| Formula | Space group | System | Functional | Remark | Result |
|---|---|---|---|---|---|
| trigonal YOF | - | ruthenium on the yttrium site (RuY) | r²SCAN | - | distance from the Ru atom to its nearest neighbour, O (charge -3) 2.08 Å; displacement of the Ru atom from the lattice site (charge -3) 1.24 Å |
| monoclinic HfO<sub>2</sub> | - | ruthenium interstitial (Ru<sub>i</sub>) | r²SCAN | - | distance from the Ru atom to its nearest neighbour, O (charge +5) 1.86 Å; distance from the Ru atom to its nearest neighbour, O (charge +4) 1.91 Å; distance from the Ru atom to its nearest neighbour, O (charge +3) 1.99 Å; distance from the Ru atom to its nearest neighbour, O (charge +2) 2.04 Å; distance from the Ru atom to its nearest neighbour, O (charge +1) 2.07 Å; distance from the Ru atom to its nearest neighbour, O (charge 0) 2.08 Å |
| α-TeO2 | P41212 | Ru on Te's site | DD-RSH-CAM | this charge state isn't settled | distance from the Ru atom to its nearest neighbour, O (charge +4) 1.65 Å; displacement of the Ru atom from the lattice site (charge +4) 0.41 Å; distance from the Ru atom to its nearest neighbour, O (charge +1) 1.72 Å; displacement of the Ru atom from the lattice site (charge +1) 0.26 Å; distance from the Ru atom to its nearest neighbour, O (charge 0) 1.80 Å; displacement of the Ru atom from the lattice site (charge 0) 0.26 Å |
| YAG (Al<sub>5</sub>Y<sub>3</sub>O<sub>12</sub>) | - | ruthenium on the yttrium site (RuY) | DD-RSH-CAM | - | distance from the Ru atom to its nearest neighbour, O (charge +3) 1.87 Å; displacement of the Ru atom from the lattice site (charge +3) 0.61 Å; distance from the Ru atom to its nearest neighbour, O (charge +2) 1.91 Å; displacement of the Ru atom from the lattice site (charge +2) 0.54 Å; distance from the Ru atom to its nearest neighbour, O (charge +1) 1.98 Å; displacement of the Ru atom from the lattice site (charge +1) 0.55 Å |
| Pb2ZrTiO6 | R3m | interstitial Ru | DD-RSH-CAM | this charge state isn't settled | distance from the Ru atom to its nearest neighbour, O (charge 0) 2.10 Å |
| B-Ta<sub>2</sub>O<sub>5</sub> | C2/c, monoclinic | ruthenium interstitial (Ru<sub>i</sub>) | DD-RSH-CAM | - | distance from the Ru atom to its nearest neighbour, O (charge 0) 2.00 Å |